First-principles data

Formula  Symmetry  System  Theory  Remark  Result
orthorhombic TiNi2Cu  Pmmn, No. 59  cell chosen so that a < b  RPBE + Boltzmann transport  the same calculation in r2SCAN missed its lab check  phonon-limited resistivity at 373 K (along a) 14.9 μΩ cm; phonon-limited resistivity at 373 K (along b) 17.5 μΩ cm; phonon-limited resistivity at 373 K (along c) 38.4 μΩ cm; phonon-limited resistivity at 373 K (averaged over directions) 20.0 μΩ cm
2-atom Pd cluster on the Ru(0001) surface  -  best structure from the search, no reaction with the substrate  RPBE  the same calculation in r2SCAN+rVV10 missed its lab check  binding energy per atom against isolated adatoms (positive if bound) 0.07 eV; energy to detach one atom as an isolated adatom 0.14 eV; binding energy per atom against free atoms (positive if bound) 3.14 eV
amorphous SiO2 with 4.1 OH/nm²  -  reaction O-H* + Hf(OiPr)4 → O-Hf(OiPr)3* + iPrOH (Hf(OiPr)4 = tetraisopropoxohafnium) at a full inhibitor layer of acetic acid (bound by AcOH + OH* → C2H3O2* + H2O; 3.4 per nm²), less one molecule per cell,, surface cell area 1.45 nm², p = 10 Pa  transition-state theory on ωB97M-V//r²SCAN+rVV10  not checked against measurements; an unconfirmed saddle; one patch of a glass that a learned potential made; the slab has a lower form; with estimated vibrations  Arrhenius activation energy of the reaction from the adsorbed state (250 °C) 0.82 eV; log10 of the rate constant of the reaction from the adsorbed state in s⁻¹ (250 °C) 5.2; log10 of the reverse rate constant in s⁻¹ (250 °C) 5.4; log10 of the reaction probability per collision (250 °C) 0.0
orthorhombic PtF6  Pnma  -  RPBE//rev-vdW-DF2  open d shells are described poorly without a U; only collinear orders in a small cell were searched  net magnetic moment per formula unit 2 μB; largest atomic moment 0.83 μB
the third transition state in the aqueous cleavage of the Si-O bond of Si(OH)2F-OSi(OH)3 (a cluster model of SiO2) by H2F3⁻  -  3 further explicit waters, etchant at 1 mol/L, associative path; at this point: Si-O breaks  B3LYP-D4/C-PCM  -  Si-O distance (bond to the leaving group) 2.198 Å; magnitude of the imaginary frequency 117 cm-1
F-terminated bixbyite In2O3(111) (3.4 F nm⁻²)  -  ligand transfer F* + Si(CH3)4 → CH3* + SiF(CH3)3, which hands CH3 to a top In atom (originally bonded to 3 O and 3 F), lateral cell area of 1.78 nm²  r²SCAN+rVV10  -  zero-point correction to the activation barrier (from the adsorbed state) 0.00 eV; zero-point correction to the transition-state energy (relative to the separated reactants) 0.00 eV; zero-point correction to the adsorption energy before reaction 0 eV; zero-point correction to the reaction energy (from the separated reactants to the separated products) -0.02 eV
interstitial O atom in the vicinity of the a-HfO2/a-InGaZn4O7 interface  -  at a depth of 1.9 Å in amorphous HfO2 from interface 1, bonded to 2 Hf + 1 O for q = +2 and to 4 Hf for q = -2  HSE06  one site in one model  net spin moment (charge state 0) 0.00 μB; length of the O atom's shortest bond, to O (charge state 0) 1.451 Å; intrinsic atomic orbital (IAO) charge of the O atom (charge state 0) -0.43 e
polar orthorhombic (Pca21) Hf0.25Zr0.75O2 with Ge on 6.25% of the cation sites  -  stress-free, one quasi-random Zr23Hf7Ge2O64 cell  r2SCAN  not checked against measurements  Hill bulk modulus 184 GPa; Hill shear modulus 89 GPa
aqueous conversion of [VF3(H2O)3]⁻ (octahedral, quartet) to [VF3(H2O)2]⁻ (square pyramidal, quartet)  -  reaction balanced with liquid water  r²SCAN-D4/SMD//B3LYP-D4 with no outer waters  not checked against measurements  standard Gibbs energy change at 25 °C 15.3 kJ/mol
Mo(110), with half a layer of O in threefold hollows (2×1)  -  reaction Hf(NMe2)4 → Hf(NMe2)3* + NMe2* (Hf(NMe2)4 = tetrakis(dimethylamido)hafnium), 1.12 nm² cell  r²SCAN+rVV10  not checked against measurements  reaction energy (from the separated reactants to the adsorbed products) -3.51 eV
the aqueous cleavage of the Si-O bond of Si(NH2)2(OH)-OSiH3 (a cluster model of silicon oxynitride) by OH⁻  -  3 further explicit waters, etchant at 1 mol/L, associative path  r²SCAN-D4/SMD//B3LYP-D4  this method missed its lab check  Gibbs energy of the reactant complex relative to the separated reactants (25 °C) -10.7 kJ/mol; Gibbs energy of the first transition state relative to the separated reactants (Si-O forms and H transfer, 25 °C) 43.9 kJ/mol; Gibbs energy of the intermediate relative to the separated reactants (adduct, 25 °C) 12.2 kJ/mol; Gibbs energy of the second transition state relative to the separated reactants (Si-O breaks, 25 °C) 30.6 kJ/mol; Gibbs energy of the product complex relative to the separated reactants (25 °C) -5.6 kJ/mol
the gas-phase ion-pair formation e⁻ + ZnMe(SiH3) → ZnMe⁺ + SiH3⁻ + e⁻  -  -  r²SCAN-D4//ωB97X-D3(BJ)  not checked against measurements  thermochemical threshold energy at 0 K 8.99 eV